DFT-r2SCAN predicts that triclinic cesium iridium telluride CsIr3Te8 (space group P-1) has a magnetic moment of 0.00 μB/atom.